Calculated properties

Hg1 Mg3 Se4 [P-43m, cubic] | LDA | mean electron mass: 0.13 m_e
Ca4 O3 Te1 [Pm-3m, cubic] | MS1 | mean electron mass: 0.50 m_e
O6 S1 Sb2 [C2/c, monoclinic] | LDA (remark: doubtful: it relaxed to a cell whose proportions differ from the given one's by over 8%) | mean electron mass: 0.64 m_e
As2 Ba1 Sr1 [P-6m2, hexagonal] | r²SCAN | mean electron mass: 0.21 m_e
Ag1 As1 Mg1 O4 [Cmcm, orthorhombic] | MS-B86bl | mean electron mass: 0.33 m_e
Pb1 Pt2 Si1 Ti2 [P-4m2, tetragonal] | GGA-PBEsol (remark: doubtful) | mean electron mass: 1.10 m_e
Ga3 In3 N8 Y2 [P3m1, trigonal] | BLYP | mean electron mass: 0.14 m_e
Na5Li3O4 [P-43m] | LDA | mean electron mass: 0.42 m_e
Hg4Mg2SeTe5 [Cm] | HSE | mean electron mass: 0.06 m_e
O16 Se3 Te5 [Pm, monoclinic] | HSE06+D3(BJ) (remark: doubtful: the cell isn't fully relaxed) | mean electron mass: 0.92 m_e
Be1 S1 Te3 Zn3 [R3m, rhombohedral] | r²SCAN | mean electron mass: 0.21 m_e
Ga2Al3N5 [R3m] | r2SCAN+D3(BJ)-ATM | mean electron mass: 0.25 m_e
Ba2 Ga1 O6 Sb1 [Fm-3m, cubic] | HSE | mean electron mass: 0.19 m_e
Ca1 Pb1 Sr2 Te4 [P2/m, monoclinic] | LDA (remark: doubtful) | mean electron mass: 0.24 m_e
Be1 N2 Pb1 [I-42d, tetragonal] | GGA-PBEsol (remark: doubtful: the gap is so narrow that the bands may be inverted) | mean electron mass: 0.05 m_e
Zr2Ti2PdPt3Si4 [Fmm2] | r²SCAN | mean electron mass: 0.66 m_e
Bi2 O6 Ti1 Zn1 [R3, rhombohedral] | r²SCAN | mean electron mass: 1.52 m_e
Ba3HfSnPbO9 [P3m1] | TASK | mean electron mass: 0.31 m_e
Ge1 Mg3 N3 [R-3, rhombohedral] | HSE | mean electron mass: 1.01 m_e
K4 Pd2 Se3 Te1 [Cm, monoclinic] | r²SCAN (remark: doubtful) | mean electron mass: 0.50 m_e
Be1 S4 Zn3 [P-43m, cubic] | TASK | mean electron mass: 0.58 m_e
C4 Cd1 N8 Sr2 Zn1 [Amm2, orthorhombic] | r²SCAN | mean electron mass: 0.85 m_e
CuInCl4 [I-4] | HSE (remark: doubtful: it relaxed to a cell whose proportions differ from the given one's by over 8%) | mean electron mass: 0.56 m_e
As1 Br3 Cd3 [Pm, monoclinic] | r²SCAN | mean electron mass: 0.18 m_e